Computed values

Task: estimate the DFT (PBEsol) result for the (3 1 2) face of W (#229) (stepped surface with (211) terraces, unreconstructed) (remark: not checked against measurements).
Answer: surface energy 3.88 J/m2
Experiment gives W (bcc, Im-3m) a mean surface energy of 2.8 J/m².

Task: estimate the r²SCAN on r²SCAN+rVV10 geometries result for a freestanding Hf0.5Zr0.5O2 membrane with (211) faces and 5 cation layers, derived from the antipolar orthorhombic Pbca polymorph ((hkl) in the 10.0 × 5.2 × 5.1 Å cell setting, Hf/Zr ordered in alternate planes, in-plane εxx = εyy = -3%, no adsorbates) (remark: not checked against measurements).
Answer: surface energy (mean of both faces, relative to the equally strained crystal) 1.12 J/m2, energy relative to the bulk monoclinic (P21/c) phase without strain 436.7 meV per cation, energy of the equally strained crystal that it was cut from relative to the bulk monoclinic (P21/c) phase without strain 139.4 meV per cation and magnitude of the difference between its faces' vacuum levels 0.67 eV

Q: What does r²SCAN+rVV10 give for a free-standing (0001) film of 4 cation layers cut from hexagonal (P-3m1) La2O3 (indexed on a 3.9 × 3.9 × 6.1 Å cell, 2×2 cell, with 1 × (3 O replaced by 2 N) on each face per 53 Å² cell) (remark: not checked against measurements)?
A: The surface energy (mean of both faces, relative to the crystal and free NH3 and H2O at 0 K) is 3.21 J/m2, the energy relative to the bulk hexagonal (P-3m1) phase and free NH3 and H2O at 0 K is 1335.9 meV per cation, the energy change from the bare film (per 3 O replaced by 2 N, taking up NH3 and giving off H2O, negative if favorable) is 7.441 eV, the magnitude of the difference between its faces' vacuum levels is 0.00 eV and the change in ionisation energy from the bare film (from the bulk band edge, mean of both faces) is -0.29 eV.

Q: What does PBEsol on r²SCAN+rVV10 geometries give for a Pbcn HfO2 (010) slab in vacuum (6 cation layers) (indexing cell 4.9 Å × 5.7 Å × 5.2 Å, H2O uptake of 1 per 25 Å² per side) (remark: the same calculation in r2SCAN+rVV10 missed its lab check; it may have no barrier to the lower form; only metastable)?
A: The surface energy (mean of both faces, relative to the crystal and free H2O at 0 K) is 0.53 J/m2 and the energy change from the bare film (per H2O taken up, negative if favorable) is -1.421 eV.

Q: What does one-shot HSE06 on r²SCAN+rVV10 orbitals and geometries give for a freestanding ZrO2 membrane with (201) faces and 8 cation layers, derived from the antipolar orthorhombic Pbca polymorph (indexing cell 10.1 Å × 5.3 Å × 5.1 Å, H2O uptake of 6 per 75 Å² per side) (remark: the same calculation in r2SCAN+rVV10 missed its lab check)?
A: The surface energy (mean of both faces, relative to the crystal and free H2O at 0 K) is -0.05 J/m2 and the energy change from the bare film (per H2O taken up, negative if favorable) is -1.176 eV.

Q: What does one-shot HSE06 on r²SCAN+rVV10 orbitals and geometries give for an unsupported (11-20) slab of corundum-type α-Al2O3 (space group R-3c) containing 6 cation layers (indices referred to a 4.8 × 4.8 × 13.0 Å cell, 1 × (2 N substituting for 3 O) per 36 Å² surface cell on each side) (remark: not checked against measurements)?
A: The surface energy (mean of both faces, relative to the crystal and free NH3 and H2O at 0 K) is 4.24 J/m2, the energy relative to the bulk α (corundum, R-3c) phase and free NH3 and H2O at 0 K is 784.1 meV per cation, the energy change from the bare film (per 3 O replaced by 2 N, taking up NH3 and giving off H2O, negative if favorable) is 4.691 eV and the change in ionisation energy from the bare film (from the bulk band edge, mean of both faces) is -1.19 eV.

Task: estimate the LDA on rescaled PBEsol geometries result for the (2 4 3) face of TiN (#225) (unreconstructed, vicinal to N-terminated (111), second-lowest-energy step-edge termination (PBEsol, midway chemical potentials), least-coordinated atom N with 2 neighbours, stoichiometric) (remark: not checked against measurements; may include a rearrangement that the flat terrace's cell can't make).
Answer: surface energy (chemical potentials midway between the pure elements' limits) 4.41 J/m2

Q: What does one-shot HSE06 on r²SCAN+rVV10 orbitals and geometries give for the 6-cation-layer rutile (P42/mnm) GeO2(101) slab in vacuum (2 by 1 cell, each surface having taken up 2 NH3 for every 46 Å²) (remark: not checked against measurements)?
A: The surface energy (mean of both faces, relative to the crystal and free NH3 at 0 K) is 0.65 J/m2, the energy relative to the bulk rutile (P42/mnm) phase and free NH3 at 0 K is 157.3 meV per cation and the energy change from the bare film (per NH3 taken up, negative if favorable) is -1.372 eV.

Task: estimate the DFT (PBEsol) result for the (3-1-20) face of Co (#194) (non-reconstructed, misoriented from (10-10), terraces capped by a narrowly spaced plane pair, energetically preferred edge termination at the PBEsol level, its lowest-coordination site being Co with 7 nearest neighbors) (remark: not checked against measurements).
Answer: surface energy 2.94 J/m2
When Co (phase not stated) is measured, the mean surface energy is 1.95 J/m² (at melting point).

Q: What does one-shot HSE06 on r²SCAN+rVV10 orbitals and geometries give for the 10-cation-layer free-standing (110) slab of NaCl-type ZnO (Fm-3m) (2 by 2 cell, each surface having taken up 5 H2O for every 51 Å²) (remark: the same calculation in r2SCAN+rVV10 missed its lab check)?
A: The surface energy (mean of both faces, relative to the crystal and free H2O at 0 K) is -0.38 J/m2 and the energy change from the bare film (per H2O taken up, negative if favorable) is -1.291 eV.

Task: estimate the r²SCAN+rVV10 result for a free-standing (100) film of 6 cation layers cut from cubic (fluorite, Fm-3m) CeO2 (with 1 × (3 O replaced by 2 N) on each face per 29 Å² cell) (remark: not checked against measurements).
Answer: surface energy (mean of both faces, relative to the crystal and free NH3 and H2O at 0 K) 4.70 J/m2, energy relative to the bulk cubic (fluorite, Fm-3m) phase and free NH3 and H2O at 0 K 1438.6 meV per cation, energy change from the bare film (per 3 O replaced by 2 N, taking up NH3 and giving off H2O, negative if favorable) 5.104 eV, magnitude of the difference between its faces' vacuum levels 0.00 eV and change in ionisation energy from the bare film (from the bulk band edge, mean of both faces) -1.97 eV